Compound & Space group & System & Theory & Result & experimental value \\
\hline
nickeline (NiAs) & P63/mmc & - & rSCAN & calculated energy band gap 0.0 eV & band gap 0 eV (niccolite, metallic, no gap) \\
ordered Si₁.₅Ge₀.₅C & Cm, monoclinic & +0.75% biaxial strain in the (001) plane & SevenNet-l3i5 (machine-learned potential) & strain energy per atom 0.739 meV/atom; average in-plane normal stress (+ tensile, − compressive) 1.117 GPa & - \\